First-principles data

With r2SCAN-D4//ωB97X-D3(BJ), we obtain for the gas-phase dissociative ionization e⁻ + IrCp(PMe3) → IrCp⁺ + PMe3 + 2 e⁻ (remark: not checked against measurements) a thermochemical threshold energy at 0 K of 9.66 eV.
With GGA-PBEsol, we obtain for amorphous FeSi2 (melt-quenched, begun with parallel moments) (remark: a learned potential made the glass) a rough share of the projected density of states at the Fermi level (on Fe) of 86 % and a rough share of the projected density of states at the Fermi level (on Si) of 14 %.
Calculations on the reaction Rh(CH3C(O)CHC(CH2)O)(cod)* → Rh(cod)* + CH3C(O)CHC(CH2)O* on Rh(111) (cod: 1,5-cyclooctadiene) with r2SCAN+rVV10//rev-vdW-DF2 (remark: this method puts whole depositions too far uphill; the slab's lower magnetic state isn't used) yield a reaction energy (each species adsorbed separately) of 0.14 eV.
Calculations on interstitial Mo in monoclinic HfO2 (space group P21/c) (charge +3, spin 1/2, about C1 symmetry, nucleus: O with 1 Mo at 2.04 Å and 4 Hf at 2.13 to 2.50 Å, 2.04 Å from the atom with the most spin) with HSE yield a principal ¹⁷O hyperfine value (smallest in size) of 0.80 MHz, a principal ¹⁷O hyperfine value (middle in size) of 1.75 MHz, a principal ¹⁷O hyperfine value (largest in size) of -16.8 MHz and a core-polarization part of the isotropic ¹⁷O hyperfine coupling of 3.93 MHz.
With r²SCAN, we obtain for an O atom (bonded to 1 Ga and 3 Zn; 3.57 Å from the defect) at an O vacancy (charge 0; the missing O was bonded to 4 Zn; nearest metals Zn at 1.4 Å, Zn at 1.9 Å, Zn at 1.9 Å, Ga at 3.3 Å and Zn at 3.5 Å) in amorphous GaZnO_x (Ga/Zn = 1/5) (remark: such values missed their lab check; a learned potential made the glass) a quadrupole coupling C_Q of ¹⁷O of -2.40 MHz and a field-gradient asymmetry η of 0.85.
Calculations on the oxidation by aqueous H2O2 of the Si-Si bond at a (100)-like Si(OH)F-Si edge site of the H-terminated Si10 cage model of silicon (3 further explicit waters, etchant at 1 mol/L, multistep oxidation) with ωB97M-V/C-PCM//B3LYP-D4 (remark: this method missed its lab check) yield a Gibbs energy barrier at 25 °C (largest rise from the reactants or any minimum reached first) of 76.9 kJ/mol and a log10 of the Eyring rate per bond in s⁻¹ (25 °C, 1 mol/L of etchant) of -0.7.
With r²SCAN, we obtain for a Zn–O defect pair (ZnGa–ON) in alpha-gallium nitride (charge 0) (remark: such values missed their lab check) an initial-state N 1s binding-energy shift from the perfect crystal (mean over 3 atoms 2.5 Å from the defect's centre) of -0.40 eV, an initial-state N 1s binding-energy shift from the perfect crystal (mean over 2 atoms 3.8 Å from the defect's centre) of 0.14 eV and an initial-state N 1s binding-energy shift from the perfect crystal (mean over 2 atoms 4.0 Å from the defect's centre) of 0.12 eV.
With a collision-limit estimate on r2SCAN-D4//PBE0-D3(BJ), we obtain for the gas-phase reaction In(OiPr)3 → In(OiPr)2 + OiPr (remark: not checked against measurements) a log10 of an upper bound on the high-pressure rate constant in s⁻¹ (200 °C) of -9.7, a log10 of an upper bound on the high-pressure rate constant in s⁻¹ (300 °C) of -4.4 and a log10 of an upper bound on the high-pressure rate constant in s⁻¹ (400 °C) of -0.6.
With r2SCAN on r2SCAN+rVV10 geometries, we obtain for the reaction B-N + HF → B-F + H-N of one molecule with one B-N bond in sp²-bonded a-BN (at the bond with the lowest transition state found) (remark: barely checked against measurements; the glass is a bond-switching model; probably about 0.2 eV too low, to judge by coupled cluster on molecules; the molecule may have easier ways to react) an activation barrier (from the molecule's lowest state beside the bond) of 0.04 eV.
Calculations on a Hf atom (bonded to 4 Cl, and to 4 Mo of the surface) of intact adsorbed HfCl4 on pristine Mo(110) (coverage 0.89 per nm²) with PBEsol ΔSCF on r2SCAN+rVV10 geometries (remark: not checked against measurements; less sure for a transition metal in a compound) yield a core-level Hf 4f7/2 binding-energy shift (relative to Hf bonded to 4 Cl in gaseous HfCl4, after adding the adsorbate-free surface's work function) of -4.07 eV.
With harmonic transition-state theory on r2SCAN+rVV10//rev-vdW-DF2, we obtain for SiH3SiH2SiH2* dissociation to SiH3SiH2* + SiH2* on CoSi2(111)-Si (remark: the same calculation in rev-vdW-DF2 missed its lab check on barriers; a bond is so stretched that an adsorbate may be little more than its pieces) a log10 of the backward rate constant in s⁻¹ (300 °C, per site at unit coverages) of -2.1.
With PBEsol ΔSCF on HSE06 geometries, we obtain for a Ga atom (bonded to 5 O at 1.85 to 2.01 Å; 1.9 Å from the defect's centre; 0.8 Å into the amorphous In3GaZn2O8 from the interface) at an O vacancy (charge +2; 0.1 Å into the amorphous In3GaZn2O8 from the interface) in a stack of all-amorphous Al2O3-on-In3GaZn2O8 stack (remark: atoms' shifts narrowly missed their lab check; one small model of the interface; includes a wider rearrangement of the stack; atoms move off their sites) a core-level Ga 2p binding-energy shift (relative to the same atom without the defect) of 0.44 eV, an initial-state part of the Ga 2p shift (relative to the same atom without the defect) of 0.41 eV and a final-state (screening) part of the Ga 2p shift (relative to the same atom without the defect) of 0.03 eV.
With r2SCAN-D4//ωB97X-D3(BJ), we obtain for the gas-phase ion-pair formation e⁻ + MoCl2(PMe3) → MoCl(PMe3)⁺ + Cl⁻ + e⁻ (remark: not checked against measurements) a thermochemical threshold energy at 0 K of 6.92 eV.
With optB88-vdW//rev-vdW-DF2, we obtain for the fragmentation of the Si(CH3)3(OC(CF3)(CHC(CF3)(O))) adsorbate into surface-bound Si(CH3)2(OC(CF3)(CHC(CF3)(O))) and CH3 species on the iridium (111) surface (remark: the same calculation in rev-vdW-DF2 missed its lab check) an activation barrier from the adsorbed reactant of 1.11 eV and an energy of the transition state relative to the gas-phase reactant of -1.04 eV.
Calculations on the gas-phase dissociation Htfac⁺ (rearranged) → CF3C(OH)CHC(O)CH2⁺ (rearranged) + H (parent molecule: trifluoroacetylacetone (enol)) with ωB97M-V//ωB97X-D3(BJ) (remark: not checked against measurements) yield a dissociation energy at 0 K of 2.92 eV.
With r2SCAN+rVV10, we obtain for the etch step (*Si)2(*SiH)SiH + CF2(g) → (*Si)(*SiH)SiH-CF2-*Si (CF2 inserting into the Si-Si back bond) on mono-H-terminated Si(100)-(2×1) (one H bonded to each dimer atom) (1.18 nm² cell) (remark: this method missed its lab check on barriers) an activation barrier (from the adsorbed state) of 0.16 eV, a transition-state energy (relative to the separated reactants) of -0.03 eV, a reverse barrier of 1.76 eV and an overall barrier (largest rise from any state to a later one) of 0.16 eV.
Calculations on (O2)_i in amorphous In–Ga–Zn–O (In:Ga:Zn = 2:1:3) (at a site beside a void where it rests at charge 0 as a triplet O2 molecule, with O bonded to no metal, and O bonded to Zn at 2.19 Å) with r²SCAN (remark: a learned potential made the glass; not checked against measurements, and a related check on crystals missed; one site in one model) yield an effective correlation energy U of 0.34 eV.
Calculations on the reaction SiHSiH3(g) + H* → SiH2(SiH3)* (insertion in a surface bond) at a surface Ge atom on (110) face of germanium capped with hydrogen atoms (1.36 nm² cell) with r2SCAN+rVV10 (remark: not checked against measurements; a structure isn't fully relaxed) yield a reaction energy (from the separated reactants to the product) of -3.10 eV.
With r²SCAN, we obtain for Y,F-codoped polar orthorhombic HfO2 (Pca2₁) with Y on 12.5% of cation sites and F on 6.25% of anion sites (stress-free, one quasi-random Hf28Y4O60F4 cell, uniform polarization reversal through the tetragonal structure) (remark: not checked against measurements) a switching barrier of 84.2 meV per formula unit, an energy of the reversed state relative to the start, with the dopants left in place of 26.2 meV per formula unit and a spontaneous polarization (half the charge switched along c) of 46.5 μC/cm².
Calculations on Os_W defect in a free-standing 2H-WS2 monolayer with r2SCAN+rVV10 + SOC (remark: such values missed their lab check) yield a transition level above valence band (0/-1) of 1.82 eV, a transition level below conduction band (0/-1) of -0.11 eV and a transition level relative to the vacuum level (0/-1) of -3.90 eV.
Calculations on the gas-phase reaction SnH3(NEtMe) → SnH2 + HNEtMe with ωB97M-V//PBE0-D3(BJ) (remark: not checked against measurements) yield a reaction enthalpy at 298 K of 63.5 kJ/mol, a Gibbs energy of reaction at 298 K and 1 bar of 17 kJ/mol, a Gibbs energy of reaction at 500 K and 1 bar of -15 kJ/mol and a Gibbs energy of reaction at 700 K and 1 bar of -45 kJ/mol.
With r2SCAN with half a core hole, we obtain for an O atom (neighbours Ga at 1.82 Å (which has 4 O), Ga at 1.84 Å (4 O), Zn at 2.05 Å (6 O); 2.88 Å from the defect) at an O vacancy (charge 0; the missing O was bonded to 2 Ga and 1 Zn; nearest metals Ga at 1.1 Å, Zn at 2.1 Å, Ga at 2.8 Å, Ga at 3.0 Å and Ga at 3.2 Å) in a-InGaZnO4 (1 eV broadening, energy scale calibrated to ZnO's measured peak) (remark: not checked against measurements; a learned potential made the glass) a peak cross-section of the O K-edge absorption (1st of 3 peaks) of 0.66 Mb, a peak cross-section of the O K-edge absorption (2nd of 3 peaks) of 1.06 Mb and a peak cross-section of the O K-edge absorption (3rd of 3 peaks) of 0.97 Mb.
Calculations on a H–Al defect pair (H_i–Al_Zr) in HZO (space group Pc, monoclinic) (an ordered alloy, in its lowest form at each charge) with r²SCAN (remark: not checked against measurements) yield a lowest principal value of the elastic dipole (positive if it expands the crystal) (charge 0) of -9.8 eV, a middle principal value of the elastic dipole (positive if it expands the crystal) (charge 0) of -3.5 eV and a highest principal value of the elastic dipole (positive if it expands the crystal) (charge 0) of 7.1 eV.
Calculations on Ga on Nb's site at the coherent twin boundary on (112) in Nb (space group Im-3m) (after sliding sideways from the ideal structure) with PBEsol on r2SCAN geometries (remark: not checked against measurements; the reference site may not be converged) yield a segregation energy (on the site nearest the fault plane, negative if bound) of -0.099 eV.